Calculated properties

Task: estimate the r2SCAN meta-GGA result for RhSbSm [No. 62].
Answer: density 9.45 g/cm³, energy above competing phases -50 meV/atom and states at Fermi level 0.54 per eV per atom

Q: What does r2SCAN+rVV10 give for Ba2BiInSe5 [No. 36]?
A: The net magnetic moment is 0.00 μB per atom.